DFT-LDA predicts that the monoclinic ordered GaAs0.2Sb0.8(0 1 0) surface (#8) (film thickness 4.3 Å) has an ionization potential of 4.92 eV.
PBE+D3 gives the orthorhombic SiO2(0 1 0) surface (#33) (film thickness 10.7 Å) an ionization potential of 8.13 eV. When SiO2 (amorphous) is measured, the ionisation energy is 9.4 eV.
SCAN gives a 2D sheet of hexagonal BN (#187) (4 layers thick) (remark: doubtful) an ionization potential of 6.11 eV.
hybrid DFT (HSE06) predicts that the wurtzite HgTe(11-20) surface (film thickness 4.6 Å) has an ionization potential of 5.60 eV. Experimentally, HgTe (F-43m) has an ionisation energy of 5.5 eV (photoelectric threshold).
DFT (PBEsol) gives the rock-salt MgS(0 0 1) surface (film thickness 12.9 Å) an ionization potential of 5.50 eV.
DFT (PBEsol) predicts that a thin film exposing the (110) face of AlAs (approximately 14 Å thick, with P on the outermost As sites) has an ionization potential of 5.43 eV.
HSE06@PBE predicts that a sheet of InGa3Se4 (P21/m) (2 layers) has an ionization potential of 5.97 eV.
r2SCAN+D3(BJ)-ATM predicts that the (1 1 0) facet of elpasolite (K2NaAlF6) (film thickness 11.5 Å) has an ionization potential of 7.88 eV.
PBE+D3(BJ) gives a sheet of WMoSe4 (C2/m) (3 layers) an ionization potential of 4.91 eV.
DFT (PBEsol) predicts that the (010) surface of SnGeSiN4 (P21/m) (7.8 Å film) has an ionization potential of 5.74 eV.
vdW-DF-C09 predicts that a 2D sheet of MoO3-II (2 layers thick) has an ionization potential of 8.20 eV. In the lab, MoO3 (Pnma) shows an ionisation energy of 9.5 eV.
DFT (PBE) predicts that the orthorhombic Ta2O5(0 1 0) surface (#59) (film thickness 19.5 Å) has an ionization potential of 5.57 eV.